## Ca2GeSi (space group #11)
r²SCAN results
atomic volume: 24.1 Å³ per atom

## Cs2KAu3As2 (space group R-3m)
r²SCAN results
r2SCAN band gap without spin-orbit coupling: 1.49 eV

## Ba2RhSb (space group #38)
r2SCAN+rVV10 results
DOS at the Fermi level: 0.26 per eV per atom

## Cs4KMn3Br12 (space group Im-3m)
r2SCAN+U+rVV10 results
Drude plasma energy ħΩ_p: 0.96 eV
√⟨v_F²⟩: 1.85 ×10⁵ m/s
ρ·λ: 106 ×10⁻¹⁶ Ω m²
transport spin polarisation: 100 %